Simulation summary

According to PBEsol, trigonal ScAcSO6 (No. 149) has a harmonic mean of the directional hole effective masses of 1.209 m₀, an isotropic shear modulus μ (Hill approximation) of 56.97 GPa, a polycrystalline Young's modulus (Hill) of 151.3 GPa, an elastic constant C11 of 260.9 GPa and an elastic constant C12 of 138.0 GPa.
At the r²SCAN level, CdSb2 (I4122) (+1.5% biaxial strain in the (110) plane) shows an energy difference ΔE with respect to the unstrained lattice of 3.429 meV atom⁻¹ and a mean in-plane stress σ∥ (positive = tensile) of 1.104 GPa.
According to OFR2, tetragonal Ag4ScZr3 (No. 107) has a volume of 19.5 A^3/atom.
At the PET-OMAD-S (machine-learned potential) level, orthorhombic ordered CsAuZn0.5Hg0.5Te2 (No. 21) shows a polycrystalline transverse sound velocity of 0.801 km s⁻¹ and a ΘD (elastic) of 82.32 K.
According to vdW-DF-cx, rhombohedral ZnMgCsBO3Br2 (No. 146) has an effective mass of electrons of 0.45 m₀.
At the SCAN level, tetragonal ordered CuIn0.5Al0.5Se2 (No. 121) shows a heat of formation of -0.61 eV atom⁻¹.
At the MS1 level, triclinic TlTeS (No. 1) shows a volume of 32.8 A^3/atom.
According to r2SCAN+D4, rhombohedral CaMgO2 (No. 160) (under 4 GPa) has a total (electronic + ionic) dielectric constant of 6.3.